* interstitial oxygen close to the interface of o-HfO2(100) with amorphous SiO2, d = 4.8 Å from interface 1 into a-SiO2, bonding: 2 Si (q = 0), 2 Si (q = -2): HISS (remark: one site in one model; a metastable level in HSE06; the defect moves or rebonds away from this site; its depth differs with its charge; the same calculation in HSE06 missed its lab check) Fermi energy, from the orthorhombic HfO2 VBM, at which charge states 0 and -1 are equally stable 3.85 eV, Fermi energy, from the orthorhombic HfO2 VBM, at which charge states -1 and -2 are equally stable 3.22 eV
* missing oxygen atom near the interface of o-HfO2(100) on a-Al2O3, 3-coordinated site (all Al) in amorphous Al2O3, 1.3 Å away from interface 1: DFT (r2SCAN) (remark: one site in one model; includes a wider rearrangement of the stack; not converged with the cell's size; a lower structure may be missing; the same calculation in HSE06 missed its lab check) Fermi energy, from the orthorhombic HfO2 VBM, at which charge states +2 and 0 are equally stable 3.12 eV